DFT results

tetragonal PtNiCu<sub>2</sub> intermetallic in I-4m2 was studied in HSE06 hybrid DFT (remark: doubtful: it includes the strain energy of another functional's geometry), where its structural energy difference relative to the P4/mmm form equals 18.20 meV/atom. Within DFT-LDA, Sr2SeTe in R-3m is found to have a structural energy difference relative to the P4/mmm form of -26.83 meV/atom. tetragonal magnesium boron nitride in P4/mmm (started as Pmmm) was studied in PET-OMat-S (machine-learned potential), where its structural energy difference relative to the P4/mmm form equals 0.00 meV/atom. TaIr in Cmcm was studied in PBEsol+SOC (remark: doubtful: it includes the strain energy of another functional's geometry), where its structural energy difference relative to the P4/mmm form equals 26.93 meV/atom. Within RPA@r²SCAN, rhombohedral ordered Mg<sub>0.5</sub>Zn<sub>0.5</sub>O in R-3m is found to have a structural energy difference relative to the P4/mmm form of 3.54 meV/atom. Within RPA@r²SCAN, cubic Ta<sub>3</sub>Ru intermetallic in Fm-3m is found to have a structural energy difference relative to the P4/mmm form of 64.40 meV/atom. ScHfN2 in P63/mmc was studied in SCAN (remark: doubtful: it includes the strain energy of another functional's geometry), where its structural energy difference relative to the P4/mmm form equals 85.88 meV/atom. orthorhombic Nb<sub>3</sub>Ru intermetallic in Immm was studied in RPA@r²SCAN, where its structural energy difference relative to the P4/mmm form equals 29.23 meV/atom. Within r2SCAN meta-GGA, Sr2SSe in R3m is found to have a structural energy difference relative to the P4/mmm form of 85.88 meV/atom. TiGa in Pnma was studied in DFT (PBEsol), where its structural energy difference relative to the P4/mmm form equals 48.47 meV/atom. tetragonal Ti<sub>2</sub>Ru intermetallic in I4/mmm was studied in PET-OMAD-S (machine-learned potential), where its structural energy difference relative to the P4/mmm form equals -19.37 meV/atom. Within HSEsol+SOC, cubic ordered Ta<sub>0.5</sub>Nb<sub>0.5</sub>Mo in Fm-3m (remark: doubtful: it includes the strain energy of another functional's geometry) is found to have a structural energy difference relative to the P4/mmm form of -5.56 meV/atom. Within DFT (PBEsol), TaRh in P21/m is found to have a structural energy difference relative to the P4/mmm form of 13.32 meV/atom, a polycrystalline Poisson's ratio ν (Hill average) of 0.347, a longitudinal sound speed in the polycrystalline material of 4.895 km s⁻¹, a v<sub>t</sub> (polycrystal) of 2.366 km s⁻¹ and a θ<sub>D</sub> from the mean sound velocity of 317.3 K.